1. calcium rhodium phosphide Ca2Rh3P2 (C2/m, no. 12): r2SCAN rhodium 4d occupation number per atom 8.5, band center ε_4d − EF of occupied Rh states -2.66 eV, phosphorus 3p occupation number per atom 3.8, band center ε_3p − EF of occupied P states -4.53 eV
2. calcium ruthenium oxide CaRu3O12 (R3c, no. 161): r2SCAN ruthenium 4d occupation number per atom 5.1, band center ε_4d − EF of occupied Ru states -7.29 eV, oxygen 2p occupation number per atom 4.6, band center ε_2p − EF of occupied O states -4.41 eV
3. Ca2CoC4 (Ibam): r2SCAN cobalt 3d occupation number per atom 7.8, band center ε_3d − EF of occupied Co states -1.77 eV, carbon 2p occupation number per atom 3.4, band center ε_2p − EF of occupied C states -4.55 eV
4. 2H-TaSe2 (P63/mmc): r²SCAN+rVV10 tantalum 5d occupation number per atom 3.9, selenium 4p occupation number per atom 4.3, mean energy of the filled selenium 4p states measured from the valence band edge -2.98 eV
5. LaCoRu intermetallic (Imma, no. 74): r2SCAN ruthenium 4d occupation number per atom 7.3, band center ε_4d − EF of occupied Ru states -2.30 eV
6. ScAuZn11 intermetallic (C2/m, no. 12): r2SCAN scandium 3d occupation number per atom 2.3, band center ε_3d − EF of occupied Sc states -1.46 eV, gold 5d occupation number per atom 9.7, band center ε_5d − EF of occupied Au states -5.62 eV, zinc 3d occupation number per atom 10, band center ε_3d − EF of occupied Zn states -7.77 eV
7. C3H10N9NaO5 (Pc, no. 7): r²SCAN+rVV10 hydrogen 1s occupation number per atom 0.4, mean energy of the filled hydrogen 1s states measured from the valence band edge -6.74 eV
8. barium titanium oxide Ba4Ti11O26 (P1, no. 1): r2SCAN barium 5p occupation number per atom 5.9, mean energy of the filled barium 5p states measured from the valence band edge -10.16 eV, titanium 3d occupation number per atom 2.0, mean energy of the filled titanium 3d states measured from the valence band edge -2.74 eV, oxygen 2p occupation number per atom 4.9, mean energy of the filled oxygen 2p states measured from the valence band edge -1.95 eV
9. magnesium titanium oxide MgTi8O16 (P1, no. 1): r²SCAN+U titanium 3d occupation number per atom 1.9, mean energy of the filled titanium 3d states measured from the valence band edge -5.56 eV, oxygen 2p occupation number per atom 5.0, mean energy of the filled oxygen 2p states measured from the valence band edge -5.20 eV
10. hafnium iridium carbide Hf3IrC (Cmcm, no. 63): r2SCAN hafnium 5d occupation number per atom 2.9, band center ε_5d − EF of occupied Hf states -2.54 eV, iridium 5d occupation number per atom 7.9, band center ε_5d − EF of occupied Ir states -3.17 eV, carbon 2p occupation number per atom 3.4, band center ε_2p − EF of occupied C states -3.18 eV
11. La3Ni2Zn2 intermetallic (C2/m, no. 12): r2SCAN zinc 3d occupation number per atom 9.9, band center ε_3d − EF of occupied Zn states -7.33 eV
12. lanthanum iridium palladium silicide La2IrPd3Si4 (P-4m2, no. 115): r2SCAN palladium 4d occupation number per atom 9.2, band center ε_4d − EF of occupied Pd states -4.21 eV, silicon 3p occupation number per atom 2.8, band center ε_3p − EF of occupied Si states -3.58 eV
13. La3Au3Zn8 intermetallic (C2/m, no. 12): r2SCAN lanthanum 5d occupation number per atom 2.8, band center ε_5d − EF of occupied La states -2.38 eV, lanthanum 4f occupation number per atom 0.2, band center ε_4f − EF of occupied La states -1.69 eV, gold 5d occupation number per atom 9.7, band center ε_5d − EF of occupied Au states -4.96 eV
14. TiMnCu4In2 intermetallic (P4/mmm, no. 123): r2SCAN titanium 3d occupation number per atom 3.0, band center ε_3d − EF of occupied Ti states -1.82 eV, manganese 3d occupation number per atom 5.6, band center ε_3d − EF of occupied Mn states -3.32 eV, copper 3d occupation number per atom 9.7, band center ε_3d − EF of occupied Cu states -3.53 eV
15. C12H12N2O4 (Cc, no. 9): r²SCAN+rVV10 carbon 2p occupation number per atom 2.6, mean energy of the filled carbon 2p states measured from the valence band edge -4.87 eV, hydrogen 1s occupation number per atom 0.6, mean energy of the filled hydrogen 1s states measured from the valence band edge -5.76 eV, oxygen 2p occupation number per atom 4.7, mean energy of the filled oxygen 2p states measured from the valence band edge -3.30 eV
16. Mn3P4O14 (P-1, no. 2): r²SCAN+U manganese 3d occupation number per atom 5.0, mean energy of the filled manganese 3d states measured from the valence band edge -3.98 eV, phosphorus 3p occupation number per atom 1.1, mean energy of the filled phosphorus 3p states measured from the valence band edge -6.85 eV, oxygen 2p occupation number per atom 5.0, mean energy of the filled oxygen 2p states measured from the valence band edge -4.51 eV
17. FrVP2S7 (C2): r²SCAN+rVV10 vanadium 3d occupation number per atom 3.6, mean energy of the filled vanadium 3d states measured from the valence band edge -1.76 eV, phosphorus 3p occupation number per atom 2.8, sulfur 3p occupation number per atom 4.6, mean energy of the filled sulfur 3p states measured from the valence band edge -3.09 eV
18. PbBa4At4 (C2/m, no. 12): r²SCAN+rVV10 astatine 6p occupation number per atom 5.7, mean energy of the filled astatine 6p states measured from the valence band edge -4.01 eV
19. Sc2Pd8As (P4/mmm): r2SCAN scandium 3d occupation number per atom 1.7, band center ε_3d − EF of occupied Sc states -2.75 eV, palladium 4d occupation number per atom 9.3, band center ε_4d − EF of occupied Pd states -3.11 eV, arsenic 4s occupation number per atom 1.6, band center ε_4s − EF of occupied As states -12.37 eV
20. HfV4In intermetallic (F-43m, no. 216): r2SCAN indium 5p occupation number per atom 2.7, band center ε_5p − EF of occupied In states -2.91 eV
21. TlH2PO4 (thallium dihydrogen phosphate) (P21/c, no. 14): r2SCAN thallium 6s occupation number per atom 1.9, mean energy of the filled thallium 6s states measured from the valence band edge -2.08 eV, thallium 6p occupation number per atom 0.4, mean energy of the filled thallium 6p states measured from the valence band edge -2.83 eV, hydrogen 1s occupation number per atom 0.4, mean energy of the filled hydrogen 1s states measured from the valence band edge -7.79 eV
22. lithium radium zirconium fluoride LiRaZr2F11 (I4/m, no. 87): r2SCAN zirconium 4d occupation number per atom 1.5, mean energy of the filled zirconium 4d states measured from the valence band edge -2.87 eV, fluorine 2p occupation number per atom 5.6, mean energy of the filled fluorine 2p states measured from the valence band edge -1.50 eV
23. BaInGeF (P4/nmm): r²SCAN+rVV10 germanium 4s occupation number per atom 1.6, band center ε_4s − EF of occupied Ge states -7.72 eV, germanium 4p occupation number per atom 3.1, band center ε_4p − EF of occupied Ge states -2.17 eV, fluorine 2p occupation number per atom 5.7, band center ε_2p − EF of occupied F states -6.09 eV
24. barium gallium aluminum germanide BaGa2AlGe (Imm2, no. 44): r2SCAN aluminum 3p occupation number per atom 2.0, band center ε_3p − EF of occupied Al states -4.14 eV, germanium 4s occupation number per atom 1.4, band center ε_4s − EF of occupied Ge states -9.01 eV, germanium 4p occupation number per atom 3.1, band center ε_4p − EF of occupied Ge states -3.45 eV
25. Nb3Ag2 intermetallic (I4/mmm, no. 139): r2SCAN niobium 4d occupation number per atom 4.3, band center ε_4d − EF of occupied Nb states -1.88 eV, silver 4d occupation number per atom 9.7, band center ε_4d − EF of occupied Ag states -5.23 eV
26. CaLaPd2Al4 intermetallic (Amm2, no. 38): r2SCAN lanthanum 5d occupation number per atom 2.2, band center ε_5d − EF of occupied La states -2.14 eV, lanthanum 4f occupation number per atom 0.2, band center ε_4f − EF of occupied La states -1.77 eV, palladium 4d occupation number per atom 9.3, band center ε_4d − EF of occupied Pd states -3.96 eV
27. MgRh14Cu (P4/mmm): r2SCAN rhodium 4d occupation number per atom 8.2, band center ε_4d − EF of occupied Rh states -2.93 eV, copper 3d occupation number per atom 9.7, band center ε_3d − EF of occupied Cu states -2.66 eV
28. C8H9Cl2NO4 (P-1, no. 2): r²SCAN+rVV10 carbon 2p occupation number per atom 2.5, mean energy of the filled carbon 2p states measured from the valence band edge -5.61 eV, hydrogen 1s occupation number per atom 0.6, mean energy of the filled hydrogen 1s states measured from the valence band edge -6.09 eV, oxygen 2p occupation number per atom 4.6, mean energy of the filled oxygen 2p states measured from the valence band edge -4.25 eV
29. FeCu6GeSe8 (F-43m, no. 216): r2SCAN copper 3d occupation number per atom 9.6, band center ε_3d − EF of occupied Cu states -2.28 eV, iron 3d occupation number per atom 6.3, band center ε_3d − EF of occupied Fe states -3.79 eV, germanium 4s occupation number per atom 1.4, band center ε_4s − EF of occupied Ge states -9.77 eV
30. Fe2ZrIn intermetallic (Pmma, no. 51): r2SCAN indium 5p occupation number per atom 2.5, band center ε_5p − EF of occupied In states -3.02 eV
31. C24H26Co (P-1): r²SCAN+rVV10 cobalt 3d occupation number per atom 7.6, mean energy of the filled cobalt 3d states measured from the valence band edge -1.88 eV, carbon 2p occupation number per atom 3.1, mean energy of the filled carbon 2p states measured from the valence band edge -6.62 eV, hydrogen 1s occupation number per atom 0.6, mean energy of the filled hydrogen 1s states measured from the valence band edge -6.66 eV
32. barium magnesium rhenium oxide Ba4MgRe2O12 (R3m, no. 160): r2SCAN barium 5p occupation number per atom 5.9, mean energy of the filled barium 5p states measured from the valence band edge -10.62 eV, rhenium 5d occupation number per atom 3.8, mean energy of the filled rhenium 5d states measured from the valence band edge -4.87 eV, oxygen 2p occupation number per atom 5.0, mean energy of the filled oxygen 2p states measured from the valence band edge -2.15 eV